Simulation summary

TaMoGe2Si2 in C2/m by r²SCAN => cell length a 8.789 Å, lattice parameter b 3.294 Å, cell parameter along the c axis 6.592 Å, calculated density 8.976 g cm⁻³, average nearest-neighbor distance 2.685 Å, interaxial angle β in the conventional cell 112.0 degrees
CdHgZn3S5 in R3m by r²SCAN => cell length a 3.933 Å, cell parameter along the c axis 49.00 Å, calculated density 5.080 g cm⁻³, average nearest-neighbor distance 2.373 Å
HgZnS2 in I-42d by HSE => cell length a 5.688 Å, cell parameter along the c axis 11.23 Å, calculated density 6.034 g cm⁻³, average nearest-neighbor distance 2.406 Å, average distance between S and its 4 nearest neighbours 2.457 Å
Cu3Au-type Cu3Pt by r²SCAN => cell length a 3.684 Å, calculated density 12.81 g cm⁻³, average nearest-neighbor distance 2.605 Å, average distance between Cu and its 12 nearest neighbours 2.605 Å [experimental value: a = 3.682 Å (ordered Cu3Au type)]
HfNb2VN4 in P3m1 by r²SCAN => cell length a 2.965 Å, cell parameter along the c axis 10.90 Å, calculated density 9.428 g cm⁻³, average nearest-neighbor distance 2.168 Å
B2NP in Pmn21, at 3 GPa by r²SCAN => cell length a 2.867 Å, lattice parameter b 5.046 Å, cell parameter along the c axis 4.723 Å, calculated density 3.237 g cm⁻³, average nearest-neighbor distance 1.675 Å, shortest bond length from N to its first coordination sphere 1.577 Å
aluminum monoxide in Imm2 by r²SCAN => cell length a 2.952 Å, lattice parameter b 8.292 Å, cell parameter along the c axis 4.762 Å, calculated density 2.449 g cm⁻³, average nearest-neighbor distance 1.807 Å, average distance between Al and its 3 nearest neighbours 1.812 Å
Ge3Si2 in I41/amd by r²SCAN => cell length a 3.943 Å, cell parameter along the c axis 27.84 Å, calculated density 4.206 g cm⁻³, average nearest-neighbor distance 2.401 Å
Bi2In2S5O in P1, -2.25% biaxial strain in the (010) plane by r²SCAN => cell length a 6.321 Å, lattice parameter b 6.791 Å, cell parameter along the c axis 6.708 Å, calculated density 5.945 g cm⁻³, average nearest-neighbor distance 2.374 Å, shortest bond length from O to its first coordination sphere 2.116 Å
CsKNa2Te2 in P4mm by r²SCAN => cell length a 5.211 Å, cell parameter along the c axis 8.449 Å, calculated density 3.425 g cm⁻³, average nearest-neighbor distance 3.357 Å, average distance between Na and its 4 nearest neighbours 3.149 Å
BaLaPd2 in P4/mmm by r²SCAN => cell length a 3.770 Å, cell parameter along the c axis 7.591 Å, calculated density 7.525 g cm⁻³, average nearest-neighbor distance 3.179 Å
Rb2CaCl2I2 in I4/mmm by r²SCAN => cell length a 5.379 Å, cell parameter along the c axis 18.59 Å, calculated density 3.309 g cm⁻³, average nearest-neighbor distance 3.085 Å, shortest bond length from Ca to its first coordination sphere 2.689 Å, maximum first-shell Ca–neighbour separation r_max 2.689 Å